Computed values

Within LDA, In2GaP3 in P3m1 (+1.5% uniaxial strain along [0001]) is found to have an effective mass of electrons of 0.06 mₑ.
Within TPSS, LiHNb2O6 in No. 146 (at 3 GPa) (remark: doubtful) is found to have an effective mass of electrons of 1.52 mₑ.
Within rSCAN, In2Hf2O7 in C2/m (at 6 GPa) is found to have an effective mass of electrons of 0.25 mₑ.
Within PBE+D3, 2H-SiC in P63mc is found to have an effective mass of electrons of 0.36 mₑ. When SiC (phase not stated) is measured, the electron mass is 0.6 m_e.
Within PBE+D3(BJ), MoW3Se8 in No. 25 (-1.5% [010] uniaxial strain) (remark: doubtful) is found to have an effective mass of electrons of 0.74 mₑ.
AlLiS2 in No. 156 was studied in LDA, where its effective mass of electrons equals 0.26 mₑ.
GeSi2N4 in Cc (+0.5% uniaxial strain along [010]) was studied in GFN1-xTB (tight binding), where its effective mass of electrons equals 0.69 mₑ.
GaInCu2O4 in No. 12 was studied in r²SCAN, where its effective mass of electrons equals 0.48 mₑ.